DFT results

When CsHf₆O₂(CN₂)₃F₁₅ (P3m1) is calculated with DFT-r2SCAN, the magnetization M is 0.0 μB/atom.